Crystal & Method & Remark & Result \\
\hline
IrW gate on amorphous Al2O3 & r²SCAN & a learned potential made the glass & work function of the parted electrode 4.676 eV; unrelaxed work of separation 2.291 J/m² \\
AlNi gate on amorphous HfSiO4 & r²SCAN & a learned potential made the glass & work function of the parted electrode 4.289 eV; unrelaxed work of separation 1.181 J/m² \\
crystalline Ru3Ni gate on amorphous ZrO2, interfacial oxygen 7 nm⁻² & r²SCAN & a learned potential made the glass & work function of the parted electrode 6.102 eV; unrelaxed work of separation 2.038 J/m² \\
crystalline Hf3ZrC4 on amorphous Al2O3 with 2 O/nm² between them & r²SCAN & a learned potential made the glass & work function of the parted electrode 5.186 eV; unrelaxed work of separation 2.572 J/m² \\
crystalline NiW gate on amorphous HfO2, interfacial oxygen 2 nm⁻² & r²SCAN & a learned potential made the glass & work function of the parted electrode 4.902 eV; unrelaxed work of separation 3.098 J/m² \\
largely disordered AgZn gate on amorphous Al2O3, interfacial oxygen 4.5 nm⁻² & r²SCAN & a learned potential made the glass & work function of the parted electrode 4.961 eV \\
crystalline NbTa on amorphous HfO2 with 7 O/nm² between them & r²SCAN & a learned potential made the glass & work function of the parted electrode 4.962 eV; unrelaxed work of separation 2.336 J/m² \\
crystalline Zr3VN4 gate on amorphous Al2O3 & r²SCAN & a learned potential made the glass & work function of the parted electrode 2.379 eV; unrelaxed work of separation 1.688 J/m² \\